DFT results

- zinc-blende BP (F-43m), Mg on B's site, charge -1: r²SCAN Mg–P distance to the 4 nearest P neighbors 2.27 Å, Mg–P bond-stretching force constant (4 nearest P neighbours) 12.2 eV/Å²